[r2SCAN] TaMoN2 in P-6m2, neutral N-site vacancy, N-rich growth conditions: energy of formation = -0.05 eV
[r2SCAN+rVV10] Hf2Tl3BBi2 in P-3m1: ΔEf = -0.28 eV/atom
[r2SCAN+rVV10] Bi8InSe12 in P-3m1: area-weighted mean surface energy from the Wulff construction = 0.31 J m⁻², fraction of the Wulff shape covered by the predominant {hkl} family = 44 %, flatness of the crystal's equilibrium form = 2.27, elongation of the equilibrium crystal shape = 1, ECS sphericity = 0.85, nanoparticle formation energy (size 5 nm) = -0.315 eV/atom
[r2SCAN+U] RbMo5O8 in C2/m: average volume per atom = 13.7 A^3/atom
[r2SCAN] AlPaO4 in I41/amd: average volume per atom = 12.8 A^3/atom
[r2SCAN] Ruddlesden-Popper Ca3Ti2O7: volumetric mass density = 3.81 g/cm^3, energy relative to competing phases = 11 meV/atom, atomisation energy per atom = 6.36 eV/atom [experiment: density = 3.75 g/cm³ (annealed at 1200 C)]
[r2SCAN] Ba2BiInO6 in Fm-3m: bulk modulus B = 132 GPa
[HSE06] YMn4Al7Te16 in P-4: average volume per atom = 32.9 A^3/atom